hexagonal AgNaF2 (P63/mmc) | r2SCAN | unit-cell parameter a 3.226 Å | length of lattice vector c 11.66 Å
orthorhombic Ag2CaTeSe4 (110) surface (Imma), film thickness 14.1 Å | HSE06 (remark: doubtful: it includes the strain energy of another functional's geometry) | specific surface energy 0.12 J m⁻²
MgZr2Ti (P4/mmm), (110) surface, 6.4 Å film | SOGGA | workfunction 3.65 eV
Hf5Ga2C3 (C2/m), B substituting for C (site 2 of 2), 1 in 9 | r2SCAN | ΔE_sub 1.39 eV
orthorhombic TaLa2N3O (100) surface (Immm), film thickness 4.0 Å | HISS (remark: doubtful: it includes the strain energy of another functional's geometry) | specific surface energy 1.10 J m⁻²
monoclinic Zn2Cd2SeTe3 (C2), Sb atom occupying a Te lattice site (SbTe) (site 1 of 2), 1 out of 12 | r2SCAN+SOC (remark: doubtful: it includes the strain energy of another functional's geometry) | ΔE_sub 1.68 eV
hexagonal Pt5Sr (P6/mmm), neutral Ar at an interstitial site (Ar_i), 36-atom simulation cell | r2SCAN | DOS within ~0.4 eV of EF 0.630 states/eV per atom
triclinic Pb10Al2Mg3S15 (P1), two solute atoms near each other | PBEsol | d_min(Al–Al) 3.849 Å
Rb2KNb3O9 (P3m1) | HSE06 | cell volume per atom 13.4 Å³ per atom
orthorhombic Sn2CsBr5 (Fmmm), neutral Br-site vacancy (VBr) (4-fold site), 32-atom simulation cell | r2SCAN (remark: doubtful) | total spin moment per cell 0.333 μ_B | largest local magnetic moment (spin contribution) 0.097 μ_B
rhombohedral Ni2InBiO6 (R3), Pb atom occupying a Bi lattice site (PbBi), 1 out of 4 | HSE06 | DOS within ~0.4 eV of EF 0.082 states/eV per atom | spin polarization near the Fermi level 99.89 % | total spin moment per cell 15 μ_B | largest local magnetic moment (spin contribution) 1.745 μ_B
orthorhombic MgRb2HF3 (Immm) | r2SCAN | cell volume per atom 16.3 Å³ per atom